| formula | space group | case | method | remark | density of states within about 0.2 eV of the Fermi energy [states/eV per atom] |
|---|---|---|---|---|---|
| CrN | P6₃/mmc, No. 194 | - | DFT-LDA | - | 0.700 |
| PdHF₆ | C2/m, No. 12 | -0.75% isotropic strain within the (001) plane | optB88-vdW | doubtful: the average over energy may be far from the value at the Fermi level itself, and can even change the other way | 0.751 |